[HSE06 at r²SCAN's lattice] α-quartz SiO2, native O interstitial next to a P substitutional on Si, charge +1, C1 symmetry, local vibrational mode: the 2nd highest of 2, shared by the defect's P and O, in a phonon gap (remark: its lab check passed, but had no case like this): harmonic frequency = 954 cm^-1
[r²SCAN+rVV10] Ru(0001) with no preadsorbed species, band of the antisymmetric deformation of CH3 bonded to three Ru (the lower in wavenumber of 2 such; one mode per cell) at the reacting site before the step Me* + H* → CH4 (earlier: CH4 dissociates at a bond to H), 1.0 nm² cell (remark: such values missed their lab check in r2SCAN+rVV10): harmonic vibrational frequency = 1295 cm^-1, ω_harm (D in place of H) = 942 cm^-1
[RPBE at r²SCAN's lattice] beta-Si3N4 [P63/m, No. 176], interstitial H next to a N vacancy, charge +2, Cs symmetry, local vibrational mode: the only one: harmonic frequency = 1256 cm^-1
[rev-vdW-DF2] (0001)-oriented α-Al2O3 with a hydroxylated surface (15.3 bridging OH sites/nm²), band of the symmetric Si-C stretch of CH3 bonded to Si (one mode per cell) at the reacting site after the step O-H* + SiMe3(NMe2) → O-SiMe3* + HNMe2, 1.4 nm² cell (remark: such values missed their lab check in r2SCAN+rVV10; the product may have lower forms): harmonic vibrational frequency = 628 cm^-1
[PBEsol] (-111) facet of monoclinic ZrO2 hydroxylated to 4.5 bridging OH sites per nm², band of the bend of OH bonded to two Zr (the lower in wavenumber of 2 such; one mode per cell) at the reacting site before the step O-H* + MoO2Cl2 → O-MoO2Cl* + HCl, 1.3 nm² cell (remark: such values missed their lab check in r2SCAN+rVV10): harmonic vibrational frequency = 704 cm^-1
[RPBE at r²SCAN's lattice] diamond cubic Si [Fd-3m, No. 227], interstitial C next to a Bi substitutional, charge +1, Cs symmetry, local vibrational mode: the 2nd highest of 3, mainly a stretch of Si-C: harmonic wavenumber for a supercell of 64 lattice sites with single-k-point sampling = 914 cm^-1
[PBEsol] amorphous HfO2 surface model (OH coverage = 6.7 nm⁻²), band of the antisymmetric Hf-O stretch of OH bonded to two Hf (one mode per cell), 1.2 nm² cell (remark: such values missed their lab check in r2SCAN+rVV10; one small patch, and a learned potential made the glass; less sure, as it couples to atoms that were held): harmonic vibrational frequency = 623 cm^-1
[RPBE at r²SCAN's lattice] 4H-SiC, native C interstitial next to a B substitutional on C, 4H polytype, charge -1, Cs symmetry, local vibrational mode: the highest of 3 found about its light atoms, shared by the defect's C and B: harmonic frequency = 1340 cm^-1
[r2SCAN] wurtzite AlN [P63mc], Sc on Al's site next to interstitial H, charge +1, Cs symmetry, local vibrational mode: the 2nd highest of 3, a bend or wag of H across its bond to N: harmonic frequency = 992 cm^-1